Calculated properties

Crystal, Space group, Case, Theory, Remark, Initial-state C 1s core-level shift ΔEB with respect to the perfect crystal for the atom at 1.3 Å from the defect centre [eV], "Carbon 1s initial-state core-level shift (CLS) in binding energy with respect to the pristine crystal, for the one atom with the lower value among 2 inequivalent types 2.5 Å from the center of the defect [eV]", "Initial-state C 1s core-level shift (CLS, binding-energy scale) from pristine bulk for one atom in the shell 2.5 Å from the defect center, higher in value of the shell's 2 site classes [eV]", "Carbon 1s initial-state core-level shift (CLS) in binding energy with respect to the pristine crystal, for the one atom with the lower value among 2 inequivalent types 2.6 Å from the center of the defect [eV]", "Initial-state C 1s core-level shift (CLS, binding-energy scale) from pristine bulk for one atom in the shell 2.6 Å from the defect center, higher in value of the shell's 2 site classes [eV]", "Silicon 2p initial-state core-level shift (CLS) in binding energy with respect to the pristine crystal, for the one atom with the lower value among 2 inequivalent types 2.7 Å from the center of the defect [eV]"
4H-SiC, P63mc, "Mg on Si's site next to Ti on Si's site, 4H polytype, charge -2, on the Si site with 4 C at 1.88 to 1.89 Å", r2SCAN meta-GGA, such values missed their lab check, -1.95, -1.17, -1.09, -1.97, -1.87, -1.00